{"formula": "orthorhombic MoRu4Co3", "sg": "Cmm2, no. 35", "case": "neutral ruthenium-on-cobalt antisite (site 2 of 2), simulation box of 32 atoms", "xc": "DFT (PBEsol)", "N(E) within ~0.4 eV of EF [states/eV per atom]": 1.089, "spin polarisation of the electronic states near the Fermi level [%]": 0.98, "total spin magnetic moment of the cell [μ_B]": 4.698, "largest single-site spin moment (m_max) [μ_B]": 0.625}
{"formula": "tetragonal Ga2Sn2Bi (100) surface", "sg": "I4/mmm, no. 139", "case": "d_slab = 7.7 Å", "xc": "r2SCAN meta-GGA", "mean nearest-neighbour (NN) spacing [Å]": 2.819, "vertical distance between the film's topmost and bottommost nuclei [Å]": 6.815, "shortest nearest-neighbor distance [Å]": 2.640}
{"formula": "Li2NiO3", "sg": "C2/m", "case": "Cu substituting for Ni, 1 in 8", "xc": "HSE06 hybrid DFT", "unit-cell edge length a [Å]": 4.827, "b [Å]": 8.380, "c [Å]": 4.947, "average of the 6 shortest interatomic distances from the doping site [Å]": 1.906, "relative variation of the volume per atom [%]": 0.736}
{"formula": "monoclinic PbHfO3 (lead hafnate)", "sg": "C2/m, no. 12", "case": "(110) face, d_slab = 3.7 Å", "xc": "HSE06 hybrid DFT", "surface energy per unit area [J/m2]": 0.39}
{"formula": "monoclinic B5P2AsSb2 (100) surface", "sg": "C2, no. 5", "case": "d_slab = 7.7 Å", "xc": "DFT (PBEsol)", "CBM depth below vacuum [eV]": 4.56}
{"formula": "tetragonal MnAu7", "sg": "I4/mmm, no. 139", "case": "neutral gold vacancy (site 2 of 3), simulation box of 32 atoms", "xc": "PBEsol+DMFT", "maximum PM-phase persistent d-shell moment [μ_B]": 3.953, "highest instantaneous on-site magnetic moment of the d electrons [μ_B]": 4.022}
{"formula": "K2Pd3Te4", "sg": "Fmmm", "case": "(001) surface, 6.7 Å film", "xc": "r²SCAN+SOC", "computed electronic band gap [eV]": 0.84}
{"formula": "WMo2S5Te", "case": "neutral sulfur vacancy (site 5 of 5) in a sheet, 27-atom supercell, elemental reference states", "xc": "SevenNet-0 (machine-learned potential)", "formation energy [eV]": 2.56}
{"formula": "Sc3AlN4", "sg": "Pmmn", "case": "(010) surface, 11.1 Å film", "xc": "r2SCAN meta-GGA", "valence band maximum below the vacuum level [eV]": 3.87}
{"formula": "tetragonal SrHN (110) surface", "sg": "I4mm, no. 107", "case": "d_slab = 13.2 Å", "xc": "DFT (PBEsol)", "surface energy per unit area [J/m2]": 0.25}
{"formula": "BaIrRhB2", "sg": "I-4m2", "xc": "DFT (PBEsol)", "compression modulus [GPa]": 103}
{"formula": "orthorhombic Ga5N2P2As (100) surface", "sg": "Imm2, no. 44", "case": "d_slab = 5.5 Å", "xc": "HSE06 hybrid DFT", "valence band maximum below the vacuum level [eV]": 5.09}
{"formula": "triclinic Pb3SnSSe3", "sg": "P1, no. 1", "case": "neutral sulfur-on-lead antisite (site 2 of 3), 32-atom supercell, elemental reference states", "xc": "r²SCAN+rVV10+SOC", "remark": "doubtful: it includes the strain energy of another functional's geometry", "formation energy [eV]": 2.02}
{"formula": "trigonal Pd13Tl9", "sg": "P-3m1, no. 164", "case": "neutral palladium vacancy (site 1 of 4), simulation box of 44 atoms", "xc": "BEEF-vdW", "N(E) within ~0.4 eV of EF [states/eV per atom]": 0.380}
{"formula": "wurtzite zinc sulfide", "case": "palladium-on-zinc substitution, 1-in-18 replacement", "xc": "LC-ωPBE", "remark": "doubtful", "computed maximum bandgap in the neighbourhood of the Fermi energy [eV]": 6.217, "expt.": "undoped ZnS (2H, P63mc): band gap = 3.91 eV (2 K, gap at Gamma)"}
{"formula": "rhombohedral Co2Pd3 (10-11) surface", "sg": "R-3m, no. 166", "case": "d_slab = 9.2 Å", "xc": "r2SCAN meta-GGA", "N(E) within ~0.2 eV of EF [states/eV per atom]": 1.011, "spin polarisation of the electronic states near the Fermi level [%]": -65.56, "largest single-site spin moment (m_max) [μ_B]": 2.163}
{"formula": "orthorhombic CaMg5ZnCu", "sg": "Imm2, no. 44", "xc": "r2SCAN meta-GGA", "remark": "doubtful: the cell and its end members may not have kept one structure", "alloy formation enthalpy from the Immm parent compounds CaMg5Cu2 and CaMg5Zn2 [meV atom⁻¹]": 3.212}
{"formula": "monoclinic La3Ni7Cu2", "sg": "C2/m, no. 12", "case": "cobalt-on-nickel substitution (6-fold site), 1-in-21 replacement", "xc": "HISS", "N(E) within ~0.4 eV of EF [states/eV per atom]": 0.400}
{"formula": "MoSSe", "case": "phosphorus-on-selenium substitution in a sheet, 1-in-12 replacement", "xc": "HISS", "valence band maximum below the vacuum level [eV]": 6.16}
{"formula": "trigonal S (sulfur)", "sg": "P3221, no. 154", "case": "lead substitutional, 1-in-54 replacement", "xc": "r2SCAN meta-GGA", "remark": "doubtful", "relative variation of the volume per atom [%]": 0.715}
{"formula": "hexagonal Ca5Mg", "sg": "P-62m, no. 189", "case": "neutral calcium vacancy (next to 10 Ca and 2 Mg), simulation box of 36 atoms", "xc": "HSE06 hybrid DFT", "N(E) within ~0.4 eV of EF [states/eV per atom]": 0.832}
{"formula": "IrCo4Al5", "sg": "P4/mmm", "case": "(110) surface, 8.1 Å film", "xc": "vdW-DF3-opt1", "work function φ [eV]": 5.12}
{"formula": "Bi2STeI2", "sg": "Pm", "case": "sheet, 2 layers", "xc": "HSE06+D3", "computed lowest direct bandgap [eV]": 1.978}
{"formula": "CdHgTe2", "sg": "Pnma", "case": "(100) surface, 11.6 Å film", "xc": "DFT (PBEsol)", "CBM depth below vacuum [eV]": 4.29}
{"formula": "Rb2ThSnS4", "sg": "P2/m", "case": "Sr substituting for Rb (site 2 of 2), 1 in 8", "xc": "PET-OMat-S (machine-learned potential)", "ΔE_sub [eV]": -0.05}
{"formula": "hexagonal Sc6MnBi2", "sg": "P-62m, no. 189", "xc": "SevenNet-l3i5 (machine-learned potential)", "ΔHf [eV/atom]": -0.43}
{"formula": "rhombohedral Ir3Cu2 (10-11) surface", "sg": "R-3m, no. 166", "case": "d_slab = 9.2 Å", "xc": "optB88-vdW", "remark": "doubtful: it includes the strain energy of another functional's geometry", "surface energy per unit area [J/m2]": 2.66}
{"formula": "tetragonal TaN (tantalum nitride)", "sg": "I41md, no. 109", "case": "(110) face, d_slab = 17.4 Å", "xc": "HSE06 hybrid DFT", "mean nearest-neighbour (NN) spacing [Å]": 2.168, "vertical distance between the film's topmost and bottommost nuclei [Å]": 16.29, "shortest nearest-neighbor distance [Å]": 2.084}
{"formula": "orthorhombic Si5C7", "sg": "Pmm2, no. 25", "case": "neutral silicon vacancy (site 2 of 5), silicon-rich, 48 atoms/cell", "xc": "HSE06 hybrid DFT", "remark": "doubtful: it includes the strain energy of another functional's geometry", "formation energy [eV]": -1.11}
{"formula": "NiNbO4", "sg": "I41md", "case": "(110) surface, 9.3 Å film", "xc": "HISS", "CBM depth below vacuum [eV]": 7.35}
{"formula": "RbMgSb", "sg": "P4/nmm", "case": "(100) surface, 7.3 Å film", "xc": "HSEsol+SOC", "valence band maximum below the vacuum level [eV]": 3.77}
{"formula": "monoclinic HfSe3 (hafnium triselenide)", "sg": "P21/m, no. 11", "case": "ruthenium-on-selenium substitution (site 3 of 3), 1-in-24 replacement", "xc": "DFT-LDA", "computed gap between the highest occupied and lowest unoccupied levels [eV]": 0.000}